Simulation summary

Pt2LaAs2 [I4/mmm] by AM05 => ΔHf -0.85 eV/atom
Rb2SiP2 [Ibam] by MACE-MPA-0 (machine-learned potential) => B0 32 GPa
CoTiGe [P-62m], biaxially strained by +1.2% in the (0001) plane by PBEsol (remark: doubtful: the average over energy may be far from the value at the Fermi level itself, and can even change the other way) => near-Fermi-level density of states (DOS, window half-width ≈ 0.2 eV) 0.826 states/eV per atom
In2Ag2SeS3 [C2], biaxially strained by +1.5% in the (001) plane by PBEsol => elastic strain energy 2.112 meV atom⁻¹, mean in-plane stress σ∥ (positive = tensile) 0.916 GPa
LiScPtSn [F-43m] by AM05 => electron band mass 1.67 m0
ZnCa2 [I4/mcm] by r2SCAN (remark: doubtful) => near-Fermi-level density of states (DOS, window half-width ≈ 0.4 eV) 0.804 states/eV per atom
ZnBeGe2N4 [I-4], under 1.5 GPa pressure by PBEsol => lowest optical phonon frequency at Γ (imaginary shown as negative) 198.3 cm-1, one-third of the trace of the high-frequency dielectric tensor 5.739, isotropically averaged refractive index n(λ → ∞) 2.396, optical anisotropy Δn (ne − no) 0.030
HfSi4C5 [P3m1] by optB88-vdW => direction-averaged hole mass mh (harmonic mean) 0.715 m0
Au3Ag [I4/mmm] by PBEsol => ρ(300 K) 2.8 uOhm cm
WBaF6 [Fm-3m], uniaxial [001] strain of +1% by vdW-DF3-opt1 => elastic strain energy 0.805 meV atom⁻¹, stress along the uniaxial loading direction (positive for tension) 1.085 GPa
InNaK2I4 [P2/m], uniaxial [010] strain of +0.75% by PBEsol => static dielectric constant ε0 8.9
SiO2 [C2], -1.5% uniaxial strain along [100] by r2SCAN => d_max from O to its first coordination shell 1.635 Å, mean transverse normal strain 0.505 %
Al3InN2P2 [P3m1] by HISS => calculated lowest direct bandgap 0.887 eV, direction-averaged hole mass mh (harmonic mean) 0.420 m0, GH 61.73 GPa, isotropic Young's modulus in the Voigt–Reuss–Hill (VRH) scheme 159.1 GPa, second-order elastic constant C11 203.7 GPa, second-order elastic constant C12 84.23 GPa
famatinite-type Cu3AsSe4, uniaxial strain ∥ [001]: +1.6%, transverse dimensions constant by HSE06 => elastic strain energy 1.446 meV atom⁻¹, stress along the uniaxial loading direction (positive for tension) 1.338 GPa
LiCd2InTe3Se [Cm] by LAK (remark: doubtful: it includes the strain energy of another functional's geometry) => ΔHf -0.75 eV/atom
Fe3Ta2Sc [P4/mmm] by r2SCAN+rVV10 => total magnetic moment per atom 0.20 Bohr magnetons per atom